{"compound": "Ba₂SrGa", "space_group": "No. 123", "system": "La_Ba, 1/16 substitution", "method": "r²SCAN+SOC", "remark": "doubtful: it includes the strain energy of another functional's geometry", "energy of substitution [eV]": 0.0}
{"compound": "WV₃Se₈", "system": "Va_Se⁰ (site 3 of 4) in a sheet, supercell size: 36 atoms", "method": "r²SCAN", "workfunction [eV]": 5.4}
{"compound": "SrAuF4", "space_group": "I4/mcm", "system": "Se substituting for F, 1 in 16", "method": "r²SCAN", "energy of substitution [eV]": 3.2}
{"compound": "SrCa₂N₂", "space_group": "No. 164", "method": "LDA", "effective mass of electrons [m0]": 0.26}
{"compound": "Sr₄Mg₄GaSiSn₂", "space_group": "No. 6", "method": "GGA-PBEsol", "formation enthalpy [eV per atom]": -0.5}
{"compound": "Cs₂LiSb", "space_group": "No. 63", "method": "GGA-PBEsol", "remark": "doubtful", "hole effective mass (harmonic mean over directions) [m0]": 1.981}
{"compound": "hafnium disulphide", "space_group": "No. 166", "system": "2D sheet, N = 2 layers", "method": "r²SCAN+rVV10", "cleavage energy [J m⁻²]": 0.3}
{"compound": "SrCo₂Ga₂", "system": "(100) thin film, film thickness ~10 Å", "method": "LDA", "density of states N(E) averaged over approximately E_F ± 0.2 eV [states/eV per atom]": 0.759, "spin polarization near the Fermi level [%]": -30.87, "highest spin magnetic moment among all atomic sites [μ_B]": 0.964}
{"compound": "Ta₃Nb₄N₇", "space_group": "No. 156", "system": "Bi_Ta (site 3 of 3), Bi doping level: 16.7%", "method": "HISS", "theoretical ε(lowest unoccupied) − ε(highest occupied) [eV]": 0.000}
{"compound": "TiCrMnAl(110)", "space_group": "No. 216", "system": "6.3 Å thick", "method": "GGA-PBEsol", "remark": "doubtful", "density of states N(E) averaged over approximately E_F ± 0.2 eV [states/eV per atom]": 1.177, "spin polarization near the Fermi level [%]": -11.82, "highest spin magnetic moment among all atomic sites [μ_B]": 2.662}
{"compound": "PtAg₃", "space_group": "No. 166", "method": "MACE-MPA-0 (machine-learned potential)", "wavenumber of the lowest-lying optical phonon at the Brillouin zone centre (negative if imaginary) [cm⁻¹]": 43.09}
{"compound": "Zn₂MnPN₄", "space_group": "No. 42", "system": "Al_Zn, 1/8 substitution", "method": "LDA", "theoretical largest spacing between adjacent energy levels near the Fermi level [eV]": 0.231, "theoretical ε(lowest unoccupied) − ε(highest occupied) [eV]": 0.000}
{"compound": "WPd₃Cu₂", "space_group": "No. 123", "system": "Ti_W, 1/4 substitution", "method": "r²SCAN", "lattice parameter along the a axis [Å]": 2.786, "c-axis lattice parameter [Å]": 10.71, "⟨d_NN⟩ (dopant site, 12-fold coordination) [Å]": 2.752, "relative change in volume per atom [%]": 0.120}
{"compound": "PdAl₅", "space_group": "No. 140", "system": "Ni_Pd, 1/8 substitution", "method": "mBEEF", "remark": "doubtful: it includes the strain energy of another functional's geometry", "energy of substitution [eV]": 0.7}
{"compound": "La₃CoGa₃Ge₂", "space_group": "No. 157", "system": "Va_Ge⁰, relative to the pure elements, supercell of 27 atoms", "method": "HSE", "remark": "doubtful: it includes the strain energy of another functional's geometry", "formation energy [eV]": 1.6}
{"compound": "WMo₃S₄Te₄", "space_group": "No. 187", "system": "Bi_S (next to 3 Mo), 1/16 substitution", "method": "r²SCAN+rVV10", "lattice parameter along the a axis [Å]": 3.352, "c-axis lattice parameter [Å]": 26.89, "⟨d_NN⟩ (dopant site, 3-fold coordination) [Å]": 2.839, "relative change in volume per atom [%]": 1.378}
{"compound": "TaW3Se6Te2", "space_group": "P3m1", "system": "P substituting for Se (site 6 of 6), 1 in 18", "method": "r²SCAN+D3(BJ)", "lattice parameter along the a axis [Å]": 3.391, "c-axis lattice parameter [Å]": 26.38, "⟨d_NN⟩ (dopant site, 3-fold coordination) [Å]": 2.418, "relative change in volume per atom [%]": -0.838}
{"compound": "Ti₄RuNi₃", "space_group": "No. 123", "system": "Co_Ru, 1/4 substitution", "method": "SOGGA", "density of states N(E) averaged over approximately E_F ± 0.4 eV [states/eV per atom]": 1.235}
{"compound": "Au₆Ag₅In", "system": "(001) thin film, approximately 12 Å in thickness, {110}-oriented in the parent tetragonal frame, copper in place of the outermost gold", "method": "GGA-PBEsol", "workfunction [eV]": 4.3}
{"compound": "Y₂Au₄ZnGa₃", "space_group": "No. 115", "system": "Va_Au⁰ (site 3 of 3), supercell size: 30 atoms", "method": "r²SCAN+rVV10+SOC", "density of states N(E) averaged over approximately E_F ± 0.4 eV [states/eV per atom]": 0.477}
{"compound": "LaPtPd₄", "space_group": "No. 65", "method": "SG4", "B_0 [GPa]": 160}
{"compound": "K₂Sb₂STe₃", "space_group": "No. 1", "method": "r²SCAN", "formation enthalpy [eV per atom]": -0.7}
{"compound": "ordered Si₀.₅Sn₀.₅", "space_group": "No. 69", "system": "Va_Si⁰, in the tin-rich limit, using a cell of 32 atoms", "method": "r²SCAN", "formation energy [eV]": 1.4}
{"compound": "TiCr₃C₂Si₂", "space_group": "No. 156", "system": "Cl_C (next to 3 Cr and 3 Ti), 1/8 substitution", "method": "GGA-PBEsol", "lattice parameter along the a axis [Å]": 2.923, "c-axis lattice parameter [Å]": 12.04, "⟨d_NN⟩ (dopant site, 6-fold coordination) [Å]": 2.273, "relative change in volume per atom [%]": 2.836}